Crystal  Functional  Remark  Result
tetragonal MgF2 (100) deposited on tetragonal SnF4 (001)  r2SCAN+rVV10  -  work per unit area to separate the interface into two free surfaces 0.629 J/m2; shortest interatomic distance across the interface 1.91 Å; interfacial dipole energy -1.53 eV
tetragonal WSi2 (110) deposited on cubic SiGe (110), fit 2  r2SCAN+rVV10  this method failed a lab check: work of separation  work per unit area to separate the interface into two free surfaces 2.45 J/m2